Calculated properties

With mTASK, we obtain for SrTe₃ in P-42₁m an electron effective mass m* of 0.60 m_0.
With GGA-PBEsol, we obtain for Mg2ZnN2 in C2/m an electron effective mass m* of 0.17 m_0.
Calculations on Fr₃FeF₆ in Fm-3m with r²SCAN (remark: doubtful) yield an electron effective mass m* of 7.52 m_0.
Calculations on ScAl₄As₃Se₃ in Pmm2 with r²SCAN (remark: doubtful) yield an electron effective mass m* of 0.65 m_0.
With rev-vdW-DF2, we obtain for a sheet of Sn₂PtS₆ in C2/m (number of layers: 1) an electron effective mass m* of 0.76 m_0.
With r2SCAN+D3(BJ), we obtain for SbSeO in C2 an electron effective mass m* of 0.49 m_0.
Calculations on a sheet of ZrS₂Br₂ in P-1 (number of layers: 1) with rVV10 yield an electron effective mass m* of 3.01 m_0.
Calculations on Be4Hg2Zn2Te5Se3 in Cm with GGA-PBEsol yield an electron effective mass m* of 0.10 m_0.
Calculations on RbAu2PSe4 in I222 with HISS yield an electron effective mass m* of 0.64 m_0.
Calculations on SrCaZr2O6 in Pmn21 with BLYP yield an electron effective mass m* of 0.83 m_0.
With rev-vdW-DF2, we obtain for InGa₅TeSe₃S₂ in Cm an electron effective mass m* of 0.12 m_0.
With LMBJ, we obtain for GaSO3H in P-1 an electron effective mass m* of 1.20 m_0.
Calculations on Nb₂Rh₂InSb in I-42d with r²SCAN (remark: doubtful) yield an electron effective mass m* of 0.25 m_0.
With r2SCAN+D3(BJ), we obtain for TiP₂O₆F₂ in P-3 (remark: doubtful) an electron effective mass m* of 2.51 m_0.
Calculations on Sr₂SnP₂ in Cmc2₁ with GGA-PBEsol yield an electron effective mass m* of 0.30 m_0.
With r2SCAN+D3(BJ), we obtain for a sheet of Hf₂SnS₆ in P-31m (2-layer slab) an electron effective mass m* of 0.38 m_0.
With r²SCAN, we obtain for a sheet of SnCl₂ in C2/m (number of layers: 1) an electron effective mass m* of 0.58 m_0.
With r2SCAN+SOC, we obtain for La₅YC₃Se₃ in Cm an electron effective mass m* of 0.44 m_0.
Calculations on ThNiPb in F-43m with r2SCAN+rVV10 yield an electron effective mass m* of 0.29 m_0.
Calculations on Cd₂Mg₃ZnO₆ in Cm with r²SCAN yield an electron effective mass m* of 0.29 m_0.
With r2SCAN+D3(BJ), we obtain for BiSb₅SeTe₈ in Cm (remark: doubtful) an electron effective mass m* of 0.17 m_0.
Calculations on ordered AuAlS₀.₅Te₁.₅ in P1 with GGA-PBEsol yield an electron effective mass m* of 0.34 m_0.
Calculations on CaThI₆ in C2/m with rVV10 yield an electron effective mass m* of 0.89 m_0.
Calculations on HBiSe₂O₆ in Cc with HSEsol+SOC yield an electron effective mass m* of 1.64 m_0.
Calculations on NaCdPS₄ in I-4 with GGA-PBEsol yield an electron effective mass m* of 0.41 m_0.
Calculations on MnTa₂F₁₂ in P-1 with HSE (remark: doubtful) yield an electron effective mass m* of 4.32 m_0.
With r²SCAN, we obtain for ordered Cs₀.₅K₀.₅TlSe₂ in I422 an electron effective mass m* of 0.38 m_0.
Calculations on AsP5 in Cm with r2SCAN+D3(BJ) yield an electron effective mass m* of 0.30 m_0.
With optPBE-vdW, we obtain for LaCrCl₃F₃ in Fmm2 (remark: doubtful) an electron effective mass m* of 1.36 m_0.
With GGA-PBEsol, we obtain for KNaPdS2 in Cmc21 an electron effective mass m* of 0.70 m_0.
With r2SCAN+rVV10, we obtain for PbCdOCl₂ in P2₁/c an electron effective mass m* of 0.70 m_0.
With GGA-PBEsol, we obtain for PbGe₂Se₂Te in Cm an electron effective mass m* of 0.28 m_0.